Simulation summary

[hybrid DFT (HSE06)] Ca5Sn2As6 (Pbam), Ca on Sn's site (remark: further charges may be stable): ε(2-/0) − Ev = 0.36 eV, Ec − ε(2-/0) = 0.44 eV